Computed values

formula; space group; functional; result; experimental value
AlTiRu2; I4/mmm; DFT-r2SCAN; formation energy -0.83 eV per atom; -
Ni4ScLa3; Pmm2; DFT-r2SCAN; formation energy -0.28 eV per atom; -
MgAs2N4; R-3; DFT-HSE06; theoretical band gap 3.94 eV; -
Al4IrSr; Pmma; DFT-r2SCAN; magnetic moment 0.00 μB per atom; -
Si37C35; P3m1; r²SCANh; "density 3.20 g/cm³; energy above competing phases 58 meV/atom"; -
SnZr3N; Cmcm; DFT-r2SCAN; theoretical band gap 0.00 eV; -
VAgRb2Te2Se2; Fdd2; r²SCAN+rVV10; "density 4.60 g/cm³; energy above competing phases 73 meV/atom; cohesive energy 3.36 eV/atom"; -
VS; Imm2; DFT-r2SCAN; formation energy -0.94 eV per atom; VS (phase not stated): formation enthalpy -0.974 eV/atom (298 K)